DFT results

Q: What does LAK ΔSCF on r²SCAN geometries give for an In atom (with a share of the trapped electrons; neighbours O at 2.15, 2.22 and 2.36 Å; nearest metal Zn at 2.72 Å; 3.9 Å from the defect) at interstitial H (charge -1; as a hydroxyl; nearest metals Zn at 2.5 Å, Zn at 2.5 Å, Zn at 3.2 Å, Ga at 3.6 Å and In at 3.6 Å) in a-InGaZnO4 at a low density of 4.75 g/cm³ (remark: not checked against measurements; a learned potential made the glass; metals trap two of the electrons, and in HSE06 such forms are almost never as stable as charge +1; without the cell's charged background, about 0.2 eV higher per unit of positive charge)?
A: The In 3d core-level shift (CLS) from the mean In binding energy in the pristine film is -0.55 eV.

Q: What does r²SCAN+rVV10 give for a free-standing wurtzite (P6_3mc) GaN(10-10) slab with 6 cation layers ((2×1) surface cell of 33 Å², 2 H2O adsorbed per side) (remark: not checked against measurements)?
A: The surface stress σs parallel to the 6.37 Å side of the cell (+ tensile, − compressive) is 0.14 N/m, the surface stress ⊥ 6.37 Å cell edge (+ tensile, − compressive) is -0.11 N/m and the magnitude of the surface shear stress along the 6.37 Å cell edge is 0.00 N/m.

Task: estimate the r²SCAN+rVV10 result for a C atom (in C3H5O2; bonded to 2 H and 2 C) of reacted EtCOOH (split into C3H5O2 (on Si) and H (on O)) on dehydrated a-SiO2 surface carrying free OH groups (1.4 per nm²) alongside strained, exposed Si atoms (adsorbed at a surface density of 0.69 × 10¹⁴ per cm²) (remark: one small patch, and a learned potential made the glass; the surface is metastable, as it has a lower form; other products may be lower).
Answer: bond length d(C-H) 1.09 Å, minimum C–C bond length 1.50 Å, C-C bond length (max) 1.53 Å and z − z(top heavy atom of the adsorbate-free surface) 2.4 Å

Q: What does PBEsol + transition-state theory with r²SCAN vibrations give for VSi2 (No. 180) (Si-rich by 0.2 at.%) (remark: the same calculation in r2SCAN missed its lab check on diffusion in compounds; leaves out a mechanism that could be faster; a lower path may exist)?
A: The Arrhenius activation energy of the c-axis mass-transport diffusion coefficient of V (not the tracer coefficient) at 300 °C is 4.48 eV, the log10 of the mass-transport (non-tracer) diffusion coefficient of V along the c axis in cm²/s at 100 °C is -64.1, the log10 of the mass-transport (non-tracer) diffusion coefficient of V along the c axis in cm²/s at 300 °C is -42.8 and the log10 of the mass-transport (non-tracer) diffusion coefficient of V along the c axis in cm²/s at 400 °C is -37.0.